We ran hybrid DFT (HSE06) on a Si dangling bond (backed by three C) with As in place of the Si near the interface of nitrided SiO2 on the polar faces of 4H-SiC (0.7 Å into the 4H-SiC from interface 1, the Si face, (0001), of 4H-SiC against nitrided SiO2) (remark: one site in one model; one charge is only metastable; this method missed its lab check) and found that its +2/+1 CTL referenced to the 4H-SiC VBM is -0.50 eV.